Task: estimate the r2SCAN result for the indium–silicon complex (InGa–SiGa) in wurtzite GaN (charge +1, C1 symmetry, local vibrational mode: the 4th highest of 7, mainly a stretch of N-Si) (remark: may lie within the host's longitudinal optical band).
Answer: ²⁸Si→³⁰Si isotope shift of the harmonic frequency for the defect's Si atom -4.2 1/cm and harmonic wavenumber shift Δν for ¹⁵N-for-¹⁴N substitution at one nitrogen atom 1.79 Å from the defect's silicon -12.7 1/cm

Q: What does r2SCAN give for the aluminum–nitrogen complex (AlLa–NO) in hexagonal La2O3 (charge +2, at a 4-fold site of O, C1 symmetry, local vibrational mode: the 5th highest of 5, shared by the defect's Al and N) (remark: its lab check passed, but had no case like this)?
A: The Δω_harm (¹⁴N → ¹⁵N at the defect N) is -11.1 1/cm and the harmonic isotopic shift on replacing ¹⁶O with ¹⁸O at a site 1.78 Å from the defect's Al is -4.2 1/cm.

Q: What does r2SCAN give for the boron–boron complex (BSi–BSi) in 4H-SiC (4H polytype, charge -1, C1 symmetry, local vibrational mode: the 3rd highest of 5, mostly of atoms other than the defect's B and B, in a phonon gap) (remark: its lab check passed, but had no case like this)?
A: The isotopic shift of the harmonic frequency on replacing both ¹¹B atoms of the defect with ¹⁰B is 2.5 1/cm.

Q: What does r2SCAN give for the oxygen–hydrogen complex (O(As)–H(i)) in zinc-blende AlAs (F-43m) (charge +2, Cs symmetry, local vibrational mode: the 6th highest of 7, in a phonon gap) (remark: its lab check passed, but had no case like this)?
A: The harmonic wavenumber shift Δν on substituting ¹⁸O for ¹⁶O at the defect's oxygen site is -6.2 1/cm.

Q: What does r2SCAN give for the lithium–vacancy complex (LiZn–VSe) in cubic ZnSe (charge +1, C3v symmetry, local vibrational mode: the only one, 2-fold degenerate) (remark: the structure may be metastable in r2SCAN)?
A: The harmonic frequency shift on replacing the defect's ⁷Li with ⁶Li is 32.7 1/cm.

Q: What does r2SCAN give for Ge on Y's site next to interstitial H in cubic Y2O3 (Ia-3) (charge +2, C1 symmetry, local vibrational mode: the 3rd highest of 3 found about its light atoms, a bend or wag of H across its bond to O)?
A: The change in harmonic wavenumber upon deuteration at the defect's H site is -235.6 1/cm, the harmonic isotopic frequency ratio ω_H/ω_D (D substituted for the H atom of the defect) is 1.358 and the harmonic isotopic shift on replacing ¹⁶O with ¹⁸O at a site 0.99 Å from the defect's H is -1.8 1/cm.

Task: estimate the r2SCAN result for the nitrogen–tantalum complex (NSe–TaW) in 2H-WSe2 (P63/mmc) (2H polytype, at the measured lattice, charge 0, Cs symmetry, local vibrational mode: the 2nd highest of 4).
Answer: Δω_harm (¹⁴N → ¹⁵N at the defect N) -19.0 1/cm

Q: What does r2SCAN give for the oxygen–oxygen complex (OAs–OAs) in zinc-blende GaAs (charge +2, C2v symmetry, local vibrational mode: the 4th highest of 6, shared by the defect's O and O)?
A: The ¹⁶O → ¹⁸O isotope shift of the harmonic frequency (both defect O atoms substituted) is -20.6 1/cm.